Calculated properties

compound, system, theory, remark, shortest Ir–Ir bond length [Å], maximum bond distance r_max(Ir–Ir) [Å], length of the Ir-N bond to the adsorbed species [Å]
pristine iridium (111) substrate, "surface Ir atom (bonded to 9 Ir, and to N of the adsorbate; 0.1 Å above the adsorbate-free surface's top heavy atom; one of 2 alike) beside the adsorbed product of the step NH2* → NH* + H* (earlier: NH2 is adsorbed alone), adsorbate coverage of 0.98 per nm²", r²SCAN+rVV10, the product may have lower forms, 2.66, 2.82, 1.99